Q: What does r2SCAN + SOC + Boltzmann transport with a constant mean free path give for CsCl-type CaTl (Pm-3m) (r2SCAN structure) (remark: the same calculation in r2SCAN missed its lab check)?
A: The ordinary Hall effect (OHE) coefficient at 295 K (weak field, negative for electrons) is 0.146 ×10⁻¹⁰ m³/C.

Task: estimate the PBEsol + Boltzmann transport with a constant relaxation time result for SnTi2C MAX phase (r2SCAN-optimized geometry) (remark: the same calculation in r2SCAN missed its lab check on Hall coefficients for a constant mean free path; so anisotropic that a polycrystal's value can lie far from the mean).
Answer: ordinary low-field Hall coefficient RH for B ∥ a at 295 K (negative for electrons) -4.18 ×10⁻¹⁰ m³/C, ordinary weak-field Hall coefficient at 295 K with the field along the c axis (negative for electron-like carriers) -1.47 ×10⁻¹⁰ m³/C and orientationally averaged weak-field ordinary Hall coefficient at 295 K -3.28 ×10⁻¹⁰ m³/C

Task: estimate the r2SCAN + SOC + Boltzmann transport with a constant mean free path result for GaNiLu (Pnma) (r2SCAN-relaxed structure, b < a < c) (remark: the same calculation in r2SCAN missed its lab check; so anisotropic that a polycrystal's value can lie far from the mean).
Answer: ordinary low-field Hall coefficient RH for B ∥ a at 295 K (negative for electrons) -1.55 ×10⁻¹⁰ m³/C, initial slope dρ_H/dB of the ordinary Hall resistivity for B ∥ b at 295 K (negative if electron-like) -3.43 ×10⁻¹⁰ m³/C, ordinary weak-field Hall coefficient at 295 K with the field along the c axis (negative for electron-like carriers) -0.875 ×10⁻¹⁰ m³/C and orientationally averaged weak-field ordinary Hall coefficient at 295 K -1.95 ×10⁻¹⁰ m³/C

Task: estimate the LAK + Boltzmann transport with a constant relaxation time result for ScRe2O6 (P21/c) (r2SCAN structure, axes b < c < a) (remark: the same calculation in r2SCAN missed its lab check on Hall coefficients for a constant mean free path; so anisotropic that a polycrystal's value can lie far from the mean).
Answer: orientationally averaged weak-field ordinary Hall coefficient at 295 K -6.22 ×10⁻¹⁰ m³/C

Q: What does LAK + Boltzmann transport with a constant relaxation time give for Sn2Rh (I4/mcm) (r2SCAN-optimized geometry) (remark: the same calculation in r2SCAN missed its lab check on Hall coefficients for a constant mean free path)?
A: The ordinary low-field Hall coefficient RH for B ∥ a at 295 K (negative for electrons) is 3.51 ×10⁻¹⁰ m³/C, the ordinary weak-field Hall coefficient at 295 K with the field along the c axis (negative for electron-like carriers) is 0.543 ×10⁻¹⁰ m³/C and the orientationally averaged weak-field ordinary Hall coefficient at 295 K is 2.52 ×10⁻¹⁰ m³/C.

Q: What does LAK + Boltzmann transport with a constant mean free path give for In2Au4K (I4/mcm) (r2SCAN-optimized geometry) (remark: the same calculation in r2SCAN missed its lab check; so anisotropic that a polycrystal's value can lie far from the mean)?
A: The ordinary low-field Hall coefficient RH for B ∥ a at 295 K (negative for electrons) is -2.27 ×10⁻¹⁰ m³/C, the ordinary weak-field Hall coefficient at 295 K with the field along the c axis (negative for electron-like carriers) is 9.24 ×10⁻¹⁰ m³/C and the orientationally averaged weak-field ordinary Hall coefficient at 295 K is 1.57 ×10⁻¹⁰ m³/C.

Task: estimate the r2SCAN + Boltzmann transport with a constant relaxation time result for AgYSi (P-62m) (r2SCAN-optimized geometry) (remark: this method missed its lab check on Hall coefficients for a constant mean free path; so anisotropic that a polycrystal's value can lie far from the mean).
Answer: ordinary low-field Hall coefficient RH for B ∥ a at 295 K (negative for electrons) -53.8 ×10⁻¹⁰ m³/C, ordinary weak-field Hall coefficient at 295 K with the field along the c axis (negative for electron-like carriers) 83.3 ×10⁻¹⁰ m³/C and orientationally averaged weak-field ordinary Hall coefficient at 295 K -8.08 ×10⁻¹⁰ m³/C

Task: estimate the PBEsol + Boltzmann transport with a constant relaxation time result for Al2Ba3Ge2 (Immm) (r2SCAN-optimized geometry with lattice parameters a < b < c) (remark: the same calculation in r2SCAN missed its lab check on Hall coefficients for a constant mean free path; a component's sign depends on the scattering that is assumed; so anisotropic that a polycrystal's value can lie far from the mean).
Answer: ordinary low-field Hall coefficient RH for B ∥ a at 295 K (negative for electrons) 42.6 ×10⁻¹⁰ m³/C, initial slope dρ_H/dB of the ordinary Hall resistivity for B ∥ b at 295 K (negative if electron-like) 0.269 ×10⁻¹⁰ m³/C, ordinary weak-field Hall coefficient at 295 K with the field along the c axis (negative for electron-like carriers) 1.37 ×10⁻¹⁰ m³/C and orientationally averaged weak-field ordinary Hall coefficient at 295 K 14.7 ×10⁻¹⁰ m³/C

Task: estimate the r2SCAN + Boltzmann transport with electron-phonon scattering result for cubic LaH2 (remark: this method missed its lab check on Hall coefficients for a constant mean free path; may not be converged).
Answer: ordinary Hall effect (OHE) coefficient at 295 K (weak field, negative for electrons) -0.060 ×10⁻¹⁰ m³/C and Hall mobility limited by electron-phonon scattering at T = 295 K 0.29 cm² V⁻¹ s⁻¹

Q: What does PBEsol + Boltzmann transport with a constant mean free path give for Rh3LuC (Pm-3m) (r2SCAN-optimized geometry) (remark: the same calculation in r2SCAN missed its lab check; the mean Hall coefficient's sign depends on the scattering that is assumed)?
A: The ordinary Hall effect (OHE) coefficient at 295 K (weak field, negative for electrons) is -13.7 ×10⁻¹⁰ m³/C.

Task: estimate the HSE06 + Boltzmann transport with a constant mean free path result for Pd2YGe (Pnma) (DFT structure at the r2SCAN level, a axis longest and c shortest) (remark: the same calculation in r2SCAN missed its lab check; so anisotropic that a polycrystal's value can lie far from the mean).
Answer: ordinary low-field Hall coefficient RH for B ∥ a at 295 K (negative for electrons) -3.22 ×10⁻¹⁰ m³/C, initial slope dρ_H/dB of the ordinary Hall resistivity for B ∥ b at 295 K (negative if electron-like) 4.03 ×10⁻¹⁰ m³/C, ordinary weak-field Hall coefficient at 295 K with the field along the c axis (negative for electron-like carriers) -12.7 ×10⁻¹⁰ m³/C and orientationally averaged weak-field ordinary Hall coefficient at 295 K -3.95 ×10⁻¹⁰ m³/C

Task: estimate the r2SCAN + Boltzmann transport with electron-phonon scattering result for PdLi (P-6m2) (remark: this method missed its lab check on Hall coefficients for a constant mean free path; so anisotropic that a polycrystal's value can lie far from the mean).
Answer: ordinary low-field Hall coefficient RH for B ∥ a at 295 K (negative for electrons) -1.69 ×10⁻¹⁰ m³/C, ordinary weak-field Hall coefficient at 295 K with the field along the c axis (negative for electron-like carriers) -1.18 ×10⁻¹⁰ m³/C, orientationally averaged weak-field ordinary Hall coefficient at 295 K -1.52 ×10⁻¹⁰ m³/C and phonon-limited Hall mobility at 295 K from direction-averaged transport coefficients 50 cm² V⁻¹ s⁻¹

Task: estimate the r2SCAN + Boltzmann transport with electron-phonon scattering result for B2 GaRu (Pm-3m) (remark: this method missed its lab check on Hall coefficients for a constant mean free path).
Answer: ordinary Hall effect (OHE) coefficient at 295 K (weak field, negative for electrons) 1.50 ×10⁻¹⁰ m³/C and Hall mobility limited by electron-phonon scattering at T = 295 K 15 cm² V⁻¹ s⁻¹

Task: estimate the r2SCAN + Boltzmann transport with a constant mean free path result for AlPt2 (Pnma) (r2SCAN-relaxed structure, b < a < c) (remark: this method missed its lab check; a component's sign depends on the scattering that is assumed; the bands' parts of the mean Hall coefficient nearly cancel, so unequal scattering could change even its sign).
Answer: ordinary low-field Hall coefficient RH for B ∥ a at 295 K (negative for electrons) 1.20 ×10⁻¹⁰ m³/C, initial slope dρ_H/dB of the ordinary Hall resistivity for B ∥ b at 295 K (negative if electron-like) 2.64 ×10⁻¹⁰ m³/C, ordinary weak-field Hall coefficient at 295 K with the field along the c axis (negative for electron-like carriers) -0.614 ×10⁻¹⁰ m³/C and orientationally averaged weak-field ordinary Hall coefficient at 295 K 1.07 ×10⁻¹⁰ m³/C

Task: estimate the r2SCAN + SOC + Boltzmann transport with a constant relaxation time result for NiZrSb (Pnma) (r2SCAN-relaxed structure, b < a < c) (remark: the same calculation in r2SCAN missed its lab check on Hall coefficients for a constant mean free path).
Answer: ordinary low-field Hall coefficient RH for B ∥ a at 295 K (negative for electrons) 6.56 ×10⁻¹⁰ m³/C, initial slope dρ_H/dB of the ordinary Hall resistivity for B ∥ b at 295 K (negative if electron-like) 2.87 ×10⁻¹⁰ m³/C, ordinary weak-field Hall coefficient at 295 K with the field along the c axis (negative for electron-like carriers) 3.71 ×10⁻¹⁰ m³/C and orientationally averaged weak-field ordinary Hall coefficient at 295 K 4.38 ×10⁻¹⁰ m³/C

Q: What does r2SCAN + Boltzmann transport with a constant mean free path give for GaTi2C MAX phase (P63/mmc) (r2SCAN-optimized geometry) (remark: this method missed its lab check; the mean Hall coefficient's sign depends on the scattering that is assumed; the bands' parts of the mean Hall coefficient nearly cancel, so unequal scattering could change even its sign; so anisotropic that a polycrystal's value can lie far from the mean)?
A: The ordinary low-field Hall coefficient RH for B ∥ a at 295 K (negative for electrons) is 0.351 ×10⁻¹⁰ m³/C, the ordinary weak-field Hall coefficient at 295 K with the field along the c axis (negative for electron-like carriers) is 2.07 ×10⁻¹⁰ m³/C and the orientationally averaged weak-field ordinary Hall coefficient at 295 K is 0.925 ×10⁻¹⁰ m³/C.

Task: estimate the HSE06 + Boltzmann transport with a constant mean free path result for rock-salt YAs (r2SCAN-optimized geometry) (remark: the same calculation in r2SCAN missed its lab check; the mean Hall coefficient's sign depends on the scattering that is assumed).
Answer: ordinary Hall effect (OHE) coefficient at 295 K (weak field, negative for electrons) -23.2 ×10⁻¹⁰ m³/C

Q: What does HSE06 + Boltzmann transport with a constant mean free path give for Zr2Si (I4/mcm) (r2SCAN-optimized geometry) (remark: the same calculation in r2SCAN missed its lab check; a component's sign depends on the scattering that is assumed; so anisotropic that a polycrystal's value can lie far from the mean)?
A: The ordinary low-field Hall coefficient RH for B ∥ a at 295 K (negative for electrons) is -0.408 ×10⁻¹⁰ m³/C, the ordinary weak-field Hall coefficient at 295 K with the field along the c axis (negative for electron-like carriers) is 10.9 ×10⁻¹⁰ m³/C and the orientationally averaged weak-field ordinary Hall coefficient at 295 K is 3.36 ×10⁻¹⁰ m³/C.

Task: estimate the PBEsol + Boltzmann transport with a constant mean free path result for GaPtHf (P-62c) (r2SCAN-optimized geometry) (remark: the same calculation in r2SCAN missed its lab check; a component's sign depends on the scattering that is assumed; so anisotropic that a polycrystal's value can lie far from the mean).
Answer: ordinary low-field Hall coefficient RH for B ∥ a at 295 K (negative for electrons) -3.78 ×10⁻¹⁰ m³/C, ordinary weak-field Hall coefficient at 295 K with the field along the c axis (negative for electron-like carriers) -1.46 ×10⁻¹⁰ m³/C and orientationally averaged weak-field ordinary Hall coefficient at 295 K -3.00 ×10⁻¹⁰ m³/C

Q: What does HSE06 + Boltzmann transport with a constant mean free path give for BaGe (Cmcm) (DFT-r2SCAN optimised structure, c0 < a0 < b0) (remark: the same calculation in r2SCAN missed its lab check; the mean Hall coefficient's sign depends on the scattering that is assumed; so anisotropic that a polycrystal's value can lie far from the mean)?
A: The ordinary low-field Hall coefficient RH for B ∥ a at 295 K (negative for electrons) is -60.3 ×10⁻¹⁰ m³/C, the initial slope dρ_H/dB of the ordinary Hall resistivity for B ∥ b at 295 K (negative if electron-like) is 20.9 ×10⁻¹⁰ m³/C, the ordinary weak-field Hall coefficient at 295 K with the field along the c axis (negative for electron-like carriers) is -63.9 ×10⁻¹⁰ m³/C and the orientationally averaged weak-field ordinary Hall coefficient at 295 K is -34.4 ×10⁻¹⁰ m³/C.

Task: estimate the LAK + Boltzmann transport with a constant relaxation time result for Au2Na (Fd-3m) (r2SCAN-optimized geometry) (remark: the same calculation in r2SCAN missed its lab check on Hall coefficients for a constant mean free path).
Answer: ordinary Hall effect (OHE) coefficient at 295 K (weak field, negative for electrons) -0.571 ×10⁻¹⁰ m³/C

Task: estimate the r2SCAN + Boltzmann transport with a constant mean free path result for Rh2KP2 (I4/mmm) (r2SCAN-optimized geometry) (remark: this method missed its lab check; a component's sign depends on the scattering that is assumed; so anisotropic that a polycrystal's value can lie far from the mean).
Answer: ordinary low-field Hall coefficient RH for B ∥ a at 295 K (negative for electrons) -4.84 ×10⁻¹⁰ m³/C, ordinary weak-field Hall coefficient at 295 K with the field along the c axis (negative for electron-like carriers) -7.28 ×10⁻¹⁰ m³/C and orientationally averaged weak-field ordinary Hall coefficient at 295 K -5.66 ×10⁻¹⁰ m³/C

Q: What does r2SCAN + Boltzmann transport with a constant relaxation time give for Ru3La2Ge5 (Ibam) (DFT-r2SCAN optimised structure, c0 < a0 < b0) (remark: this method missed its lab check on Hall coefficients for a constant mean free path; so anisotropic that a polycrystal's value can lie far from the mean)?
A: The ordinary low-field Hall coefficient RH for B ∥ a at 295 K (negative for electrons) is 11.9 ×10⁻¹⁰ m³/C, the initial slope dρ_H/dB of the ordinary Hall resistivity for B ∥ b at 295 K (negative if electron-like) is 44.4 ×10⁻¹⁰ m³/C, the ordinary weak-field Hall coefficient at 295 K with the field along the c axis (negative for electron-like carriers) is -1.62 ×10⁻¹⁰ m³/C and the orientationally averaged weak-field ordinary Hall coefficient at 295 K is 18.2 ×10⁻¹⁰ m³/C.

Task: estimate the PBEsol + Boltzmann transport with a constant mean free path result for pyrite CuTe2 (r2SCAN-optimized geometry) (remark: the same calculation in r2SCAN missed its lab check).
Answer: ordinary Hall effect (OHE) coefficient at 295 K (weak field, negative for electrons) 0.624 ×10⁻¹⁰ m³/C